Calculated properties

crystal & space group & case & method & remark & result \\
\hline
Pd4/Pt(111) & - & unreacted with the surface & DFT-PBEsol & the same calculation in r2SCAN+rVV10 missed its lab check & energy of the heaped or upright form less the flat-lying form 1.15 eV \\
IrF₅* → IrF₄* + F* on Ir(100) & - & - & rev-vdW-DF2 & - & Ir-F distance in the transition state (breaking bond) 2.64 Å; magnitude of the transition state's imaginary frequency (rigid slab) 117 cm-1; net Bader charge on the adsorbate in the transition state -1.32 e; zero-point correction to the forward barrier -0.04 eV \\
Si2N2O & Cmc21 & Ni on Si's site, charge +1, spin 5/2, about C1 symmetry, nucleus: Ni with 1 O at 1.75 Å and 3 N at 1.85 to 1.89 Å, part of the defect and with the most spin & r²SCAN on HSE06 geometries & not checked against measurements; the sign means little, as η is near 1 & quadrupole coupling eQVzz/h of ⁶¹Ni -17.5 MHz \\
Pd substituting for one Si atom at a depth of 4.4 Å in Si-terminated tetragonal WSi₂(112) & - & - & RPBE on rescaled rev-vdW-DF2 geometries & the same calculation in rev-vdW-DF2 missed its lab check on pure metals & substitution energy (Pd taken from solid Pd, Si returned to solid Si) 1.97 eV \\
Al3 Hf1 & I4/mmm & vacancy–N defect pair (V_{Hf}–Nᵢ), D022 structure & DFT-PBEsol & not checked against measurements & formation energy relative to that of N's most stable site (extreme Al-rich limit, where a native defect costs no energy) 0.36 eV; formation energy relative to that of N's most stable site (extreme Hf-rich limit, where a native defect costs no energy) 2.57 eV; formation energy relative to that of N's most stable site (chemical potentials midway between their two extremes) 1.47 eV \\
the gas-phase oxidative addition WCp2 + H2S → WHCp2(SH) & - & - & ωB97X-D3(BJ) & - & S-H distance (broken bond, in the product) 2.77 Å; S-H Mayer bond order (broken bond, in the product) 0.00; W-S distance (new bond in the product) 2.46 Å; W-S Mayer bond order (new bond in the product) 1.00; W-H distance (new bond in the product) 1.69 Å; W-H Mayer bond order (new bond in the product) 0.89 \\
V_N defect in the interface region of Al₂SiO₅ on GaN(0001) & - & 6.2 Å into the GaN from interface 2, the N face, (000-1), of GaN against Al2SiO5, at a site bonded to 4 Ga & DFT-HSE06 & one site in one model; this method missed its lab check & vertical level above valence band of GaN (charge 0 to -1) 3.82 eV; relaxation energy after the vertical transition (charge 0 to -1) 0.77 eV; vertical level above valence band of GaN (charge -1 to 0) 2.28 eV; relaxation energy after the vertical transition (charge -1 to 0) 0.78 eV; mass-weighted displacement ΔQ between the charge states (0/-1) 3.0 amu^½ Å \\
surface formed when 18.8 O atoms per nm² are added to clean Ge(100) with p(2×2) dimer buckling & - & recoil ejection of GeO from the surface, kick along the outward normal to the group GeO as a whole with ligands that it shared with its neighbours, which has 3 Ge-O and 1 O-Ge bonds to the surface and whose Ge lies 1.11 Å below the highest atom, 1.28 nm² cell at 0 K & HSE06 on r²SCAN geometries & the same calculation in r2SCAN missed its lab check on differences between elements' cohesive energies & frozen-atom removal energy (to take neutral GeO far away with every atom frozen) 11.44 eV \\
OH-covered bixbyite Y₂O₃(111), bridging OH site density 3.1 per nm² & - & reaction O-H* + YCp3 → O-Y(C5H5)2* + CpH (first ligand exchange), 1.94 nm² cell & transition-state theory on rev-vdW-DF2//r²SCAN+rVV10 & r2SCAN+rVV10 missed its lab check on barriers; a higher saddle may lie on the way & log10 of the rate constant of crossing the barrier in s⁻¹ (from the adsorbed state, 100 °C) 5.2; log10 of the rate constant of crossing the barrier in s⁻¹ (from the adsorbed state, 200 °C) 6.8; log10 of the rate constant of crossing the barrier in s⁻¹ (from the adsorbed state, 300 °C) 7.9; log10 of the rate constant of crossing the barrier in s⁻¹ (from the adsorbed state, 400 °C) 8.7 \\
Au/Mo(100) (single adatom) & - & - & transition-state theory on PBEsol & the same calculation in r2SCAN+rVV10 missed its lab check on barriers; a lower route may have been missed & rate per path of hopping in the second easiest direction (25 °C) 300 s⁻¹; rate per path of hopping in the second easiest direction (100 °C) 27000 s⁻¹; rate per path of hopping in the second easiest direction (250 °C) 4.5e+06 s⁻¹; rate per path of hopping in the second easiest direction (400 °C) 7.6e+07 s⁻¹ \\
pristine Ru(0001) & - & band of the Si-H stretch of SiH bonded to three Ru (one mode per cell) at the reacting site after the step SiH3* → SiH2* + H* (earlier: SiH4 dissociates at its bond to H), 1.0 nm² cell & r²SCAN+rVV10 & not checked against measurements; other bonds also changed, which the equation doesn't show; the product may have lower forms & infrared intensity (per cell, field normal to the surface) 40 km/mol \\
interstitial O near the interface of amorphous Al2O3 on amorphous In3GaZn2O8 & - & 1.5 Å into the amorphous Al2O3 from interface 2, bonded to 2 O at charge +2, bonded to 2 Al + 1 Ga at charge -2 & DFT-HSE06 & one site in one model; the defect moves or rebonds away from this site; its depth differs with its charge; this method missed its lab check; includes rebonding & mass-weighted displacement ΔQ between the charge states (0/-2) 17.6 amu^½ Å \\
amorphous In-Ga-O with In:Ga = 1:5 & - & O atom (neighbours Ga at 1.82 Å (which has 4 O), Ga at 1.97 Å (4 O), In at 2.10 Å (5 O); 2.28 Å from the defect) at an O vacancy (charge +2; the missing O was bonded to 1 In and 2 Ga; nearest metals Ga at 2.2 Å, In at 2.3 Å, Ga at 2.7 Å, Ga at 2.9 Å and Ga at 3.3 Å), 1 eV broadening, energy scale calibrated to ZnO's measured peak & r²SCAN with half a core hole & not checked against measurements; a learned potential made the glass & peak cross-section of the O K-edge absorption (1st of 2 peaks) 1.08 Mb; peak cross-section of the O K-edge absorption (2nd of 2 peaks) 1.08 Mb \\
GaN (gallium(III) nitride) & - & Cr-on-Ga substitution (Cr_{Ga}), charge -1, spin 2, about C3v symmetry, nucleus: Cr with 4 N at 2.02 to 2.10 Å, part of the defect and with the most spin & r²SCAN on HSE06 geometries & - & net spin on the atom (in its Voronoi cell) 3.539 electrons \\
gaseous Si(nPr)(OMe) & - & name: methoxo(propyl)silicon & binary-encounter-Bethe (BEB) theory on Hartree-Fock orbitals with an ωB97M-V threshold & this method missed its lab check & peak total electron-impact ionization cross section 15.8 Å² \\
AlN (aluminium nitride) & - & Y–B defect pair (Y_{Al}–B_{Al}), in its lowest form at each charge & DFT-HSE06 & not checked against measurements & transition level above valence band (0/-1) 5.49 eV; pressure coefficient of the transition level's height above the valence band (0/-1) 18 meV/GPa; pressure coefficient of the transition level's depth below the conduction band (0/-1) 25 meV/GPa \\